Computed values

SG4 predicts that Na2SnCl6 (P-31m) (remark: doubtful: it includes the strain energy of another functional's geometry) has an E_f of -1.3 eV atom⁻¹.
DFT (LDA) predicts that Mg3Pt2CuGa3 (P-62m) (remark: doubtful: it includes the strain energy of another functional's geometry) has an E_f of -0.5 eV atom⁻¹.
DFT (r2SCAN) predicts that CdY2PbO6 (R3) has an E_f of -2.5 eV atom⁻¹.
DFT (r2SCAN) gives Ga2AlBAs4 (I-42m) an E_f of -0.3 eV atom⁻¹.
DFT (r2SCAN) predicts that ordered In0.5Ga0.5As0.5Sb0.5 (Pmn21) has an E_f of -0.3 eV atom⁻¹.
OFR2 predicts that TiVCu2Ge4 (P4mm) (remark: doubtful: it includes the strain energy of another functional's geometry) has an E_f of -0.2 eV atom⁻¹.
DFT (r2SCAN) predicts that AlGa5P6 (C222) has an E_f of -0.6 eV atom⁻¹.
vdW-DF3-opt2 gives Ga2InSc6S3 (C2/m) an E_f of -1.3 eV atom⁻¹.
hybrid DFT (HSE06) predicts that K2ZrWO6 (Fm-3m) has an E_f of -2.6 eV atom⁻¹.
hybrid DFT (HSE06) gives V3B2 (P4/mbm) an E_f of -0.9 eV atom⁻¹. As measured, it has a formation enthalpy of -303.76 kJ/mol (298 K).
hybrid DFT (HSE06) predicts that Al3PdY3Ge2 (P-62m) (remark: doubtful: it includes the strain energy of another functional's geometry) has an E_f of -0.9 eV atom⁻¹.
WC gives RhYF6 (R-3) an E_f of -2.8 eV atom⁻¹.
DFT (r2SCAN) gives Sn3Ge2C (I-4m2) an E_f of 0.5 eV atom⁻¹.
AM05 gives InNaCs2Br4 (P2/m) an E_f of -1.4 eV atom⁻¹.
hybrid DFT (HSE06) predicts that ordered InP0.6As0.4 (C2) has an E_f of -0.3 eV atom⁻¹.
hybrid DFT (HSE06) predicts that ZrCdGeO5 (C2/c) has an E_f of -2.3 eV atom⁻¹.
hybrid DFT (HSE06) gives InCuSrS3 (Cmcm) an E_f of -1.1 eV atom⁻¹.
DFT (r2SCAN) predicts that MoTi3Si2 (Cmmm) has an E_f of -0.6 eV atom⁻¹.
hybrid DFT (HSE06) gives ScMoV4 (F-43m) an E_f of 0.2 eV atom⁻¹.
AM05 gives ordered AgInZrTe2.5Se0.5 (Pm) (remark: doubtful: it includes the strain energy of another functional's geometry) an E_f of -0.5 eV atom⁻¹.
AM05 predicts that Cd2Mg2STe3 (P3m1) has an E_f of -0.6 eV atom⁻¹.
AM05 predicts that LiHg2TlS4 (I-42m) (remark: doubtful: it includes the strain energy of another functional's geometry) has an E_f of -0.4 eV atom⁻¹.
DFT (PBEsol) predicts that WTa2Al (P42/mmc) has an E_f of -0.1 eV atom⁻¹.
DFT (LDA) predicts that InNa2SbI3Br3 (P1) has an E_f of -1.3 eV atom⁻¹.